Computed values

formula  symmetry  case  functional  result
Pt3GeBi5  -  (10-10) film, about 11 Å thick (on the ordered crystal's own axes), with Sn for the outermost Bi  PBEsol  mean distance to the nearest neighbour 2.603 Å; height between the outermost atoms 8.985 Å; distance from a replaced site to the nearest atom of the rest of the film 2.614 Å
orthorhombic Ni$_{2}$RhSc$_{3}$SiGe$_{2}$  Amm2  -  LDA  calculated band gap 0.00 eV
triclinic GeBiTe$_{3}$  P-1  Ge-site Ga (GaGe), 1 in 6  HSE06  substitution energy -0.93 eV
monoclinic Y$_{6}$SiTe$_{3}$Se$_{2}$  C2/m  -  r2SCAN+SOC  density of states within about 0.4 eV of the Fermi level 0.393 states/eV per atom